First-principles data

Compound; Symmetry; Theory; Electronic DOS at the Fermi energy [per eV per atom]
In4 Pt1 Zn1; P4/mmm, #123; DFT-r2SCAN; 0.34